* Zn$_2$Ru$_4$ZrGe [P4/mmm]: DFT-r2SCAN spin wave stiffness 291 meV Å², exchange stiffness 1.2 pJ/m
* Zr$_3$Hf$_2$Sb$_3$ [P6$_3$/mcm]: DFT-r2SCAN spin wave stiffness 554 meV Å², exchange stiffness 1.6 pJ/m
* IrNi$_3$ [Pm$\bar{3}$m]: DFT-r2SCAN spin wave stiffness 710 meV Å², exchange stiffness 21 pJ/m
* VCo3 [Pm-3m]: DFT-r2SCAN spin wave stiffness 1350 meV Å², exchange stiffness 23 pJ/m
* Co$_2$SrAsP [I4mm]: DFT-r2SCAN spin wave stiffness 614 meV Å², exchange stiffness 3.3 pJ/m
* PtPd$_4$ [I4/m]: DFT-r2SCAN spin wave stiffness 904 meV Å², exchange stiffness 11 pJ/m
* Ga$_3$Mn$_2$Ti$_3$ [P$\bar{6}$2m]: DFT-r2SCAN spin wave stiffness 1690 meV Å², exchange stiffness 20 pJ/m
* PtSc$_6$As$_2$ [P$\bar{6}$2m]: DFT-r2SCAN spin wave stiffness 499 meV Å², exchange stiffness 5.0 pJ/m
* Cd$_2$SrNaF$_8$ [Pmmm]: DFT-r2SCAN spin wave stiffness 338 meV Å², exchange stiffness 0.82 pJ/m
* OsBiBaO$_6$ [P312]: DFT-r2SCAN spin wave stiffness 711 meV Å², exchange stiffness 1.9 pJ/m
* Cr$_2$O$_3$F [Imma]: DFT-r2SCAN spin wave stiffness 153 meV Å², exchange stiffness 5.1 pJ/m
* B2 RuTa [Pm$\bar{3}$m]: DFT-r2SCAN spin wave stiffness 1390 meV Å², exchange stiffness 9.6 pJ/m
* Ti5NbCo6 [Immm]: DFT-r2SCAN spin wave stiffness 712 meV Å², exchange stiffness 12 pJ/m
* Pd$_2$CsF$_6$ [Fd$\bar{3}$m]: DFT-r2SCAN spin wave stiffness 103 meV Å², exchange stiffness 0.79 pJ/m
* RhAgLiF$_6$ [P$\bar{3}$1c]: DFT-r2SCAN spin wave stiffness 473 meV Å², exchange stiffness 1.7 pJ/m
* Ga$_5$ZnCo$_2$ [P4$_2$/m]: DFT-r2SCAN spin wave stiffness 794 meV Å², exchange stiffness 2.4 pJ/m
* Ru$_5$CrTi$_6$ [Immm]: DFT-r2SCAN spin wave stiffness 936 meV Å², exchange stiffness 2.8 pJ/m
* Cu$_2$AsCl$_6$ [C2/c]: DFT-r2SCAN spin wave stiffness 180 meV Å², exchange stiffness 0.34 pJ/m
* NiCu$_2$GeO$_4$ [Fmm2]: DFT-r2SCAN spin wave stiffness 53 meV Å², exchange stiffness 0.46 pJ/m
* Mn$_5$WV$_4$ [P4/mmm]: DFT-r2SCAN (remark: may be wrong, to judge by measurements) spin wave stiffness 6350 meV Å², exchange stiffness 48 pJ/m
* C15 Co$_2$Ti [Fd$\bar{3}$m]: DFT-r2SCAN spin wave stiffness 668 meV Å², exchange stiffness 15 pJ/m
* Sr2HfRuO6 [Fm-3m]: DFT-r2SCAN spin wave stiffness 530 meV Å², exchange stiffness 3.3 pJ/m
* SnRhRuTi [F$\bar{4}$3m]: DFT-r2SCAN spin wave stiffness 1090 meV Å², exchange stiffness 7.0 pJ/m
* VCr3 [Fm-3m]: DFT-r2SCAN (remark: may be wrong, to judge by measurements) spin wave stiffness 11800 meV Å², exchange stiffness 45 pJ/m